{"formula": "hexagonal Na2K4SbAs", "sg": "No. 187", "xc": "r²SCAN+rVV10", "specific heat cv at 298 K [J g⁻¹ K⁻¹]": 0.488}
{"formula": "hexagonal Rh3YSi2", "sg": "No. 191", "case": "hole transport", "xc": "HSE06+SOC", "Seebeck coefficient at 900 K and a carrier concentration of 1e+18 cm⁻³ [μV K⁻¹]": -6, "Seebeck coefficient at 900 K and a carrier concentration of 1e+19 cm⁻³ [μV K⁻¹]": -6, "Seebeck coefficient at 900 K and a carrier concentration of 1e+20 cm⁻³ [μV K⁻¹]": -6, "Seebeck coefficient at 900 K and a carrier concentration of 1e+21 cm⁻³ [μV K⁻¹]": -4}
{"formula": "orthorhombic GaInSeS2", "sg": "No. 36", "case": "absolute temperature 300 K", "xc": "r²SCAN+rVV10", "a-axis lattice thermal conductivity of a single 100 nm grain [W/mK]": 4.0, "lattice thermal conductivity along the b axis within a single 100 nm grain [W/mK]": 0.50, "lattice contribution to the thermal conductivity along c within one grain of size 100 nm [W/mK]": 3.1}
{"formula": "trigonal SrBa3Ge2O8", "sg": "No. 164", "case": "electron carriers", "xc": "HSE06+SOC", "Seebeck coefficient at room temperature and a carrier concentration of 1e+18 cm⁻³ [μV K⁻¹]": -372, "Seebeck coefficient at room temperature and a carrier concentration of 1e+19 cm⁻³ [μV K⁻¹]": -184, "Seebeck coefficient at room temperature and a carrier concentration of 1e+20 cm⁻³ [μV K⁻¹]": -54}
{"formula": "BiAlTeO6", "sg": "P312", "xc": "r2SCAN", "Fröhlich coupling constant α for electrons": 2.30, "polaron binding energy E_pol (electron) [meV]": 136, "polaron effective mass m*p (electron) [m₀]": 0.95, "dimensionless Fröhlich hole–phonon coupling constant": 2.39, "polaron binding energy Ep (holes) [meV]": 142, "polaronic hole mass [m₀]": 1.1}
{"formula": "rocksalt silver fluoride", "case": "electron carriers", "xc": "HSE06+SOC", "Seebeck coefficient at room temperature and a carrier concentration of 1e+18 cm⁻³ [μV K⁻¹]": -384, "Seebeck coefficient at room temperature and a carrier concentration of 1e+19 cm⁻³ [μV K⁻¹]": -195, "Seebeck coefficient at room temperature and a carrier concentration of 1e+20 cm⁻³ [μV K⁻¹]": -59}
{"formula": "monoclinic SnLi2Se3", "sg": "No. 9", "case": "electron carriers", "xc": "r²SCAN+SOC", "Seebeck coefficient at room temperature and a carrier concentration of 1e+18 cm⁻³ [μV K⁻¹]": -372, "Seebeck coefficient at room temperature and a carrier concentration of 1e+19 cm⁻³ [μV K⁻¹]": -187, "Seebeck coefficient at room temperature and a carrier concentration of 1e+20 cm⁻³ [μV K⁻¹]": -71, "Seebeck coefficient at room temperature and a carrier concentration of 1e+21 cm⁻³ [μV K⁻¹]": -48}
{"formula": "Sr2CaP4", "sg": "Fdd2", "case": "electrons", "xc": "r²SCAN+SOC", "remark": "The undoped crystal's own electrons and holes change the coefficient by 10 μV/K or more up to 10¹⁸ per cm³ at 900 K, and the second set's often at heavier doping and lower temperature too. Those values hang on the gap, and on giving electrons and holes the same relaxation time. r2SCAN usually makes a gap too narrow. HSE06 gives these bands a gap of 1.50 eV", "Seebeck coefficient at 900 K and a carrier concentration of 1e+18 cm⁻³ [μV K⁻¹]": -610, "Seebeck coefficient at 900 K and a carrier concentration of 1e+19 cm⁻³ [μV K⁻¹]": -493, "Seebeck coefficient at 900 K and a carrier concentration of 1e+20 cm⁻³ [μV K⁻¹]": -300, "Seebeck coefficient at 900 K and a carrier concentration of 1e+21 cm⁻³ [μV K⁻¹]": -123}